CaB₂C (space group P4₂/mbc)
functional: r2SCAN
electrons per atom (filled shells, B 2p): 2.6
band centre from the Fermi level (filled shells, B 2p): -4.24 eV
electrons per atom (filled shells, C 2p): 3.5
band centre from the Fermi level (filled shells, C 2p): -4.45 eV

Ba₂AgAl₂ (space group C2/c)
functional: r2SCAN
unscreened plasma energy of free electrons: 2.10 eV
least unscreened plasma energy over polarisations: 1.64 eV
lowest plasmon: 9.34 eV
plasmonic quality −ε1/ε2 at 633 nm: 0.02
sunlight absorbed by an opaque piece: 48 %
daylight through a 10 nm film: 28 %